Computed values

r2SCAN+rVV10//rev-vdW-DF2 gives the reaction Me-amd* + O* → CH3NC(CH3)NCH2* + OH* on Ru(10-11) (Me-amd: N,N'-dimethylacetamidinate) (remark: the same calculation in rev-vdW-DF2 missed its lab check) an activation barrier from the separately adsorbed reactants of 1.52 eV. r2SCAN+rVV10//rev-vdW-DF2 gives the surface reaction Mo(CO)₆(ads) + O(ads) → Mo(CO)₅(ads) + CO₂(ads) on Mo(111) (remark: the same calculation in rev-vdW-DF2 missed its lab check; a lower minimum lies just before the saddle) an activation barrier from the separately adsorbed reactants of 1.33 eV.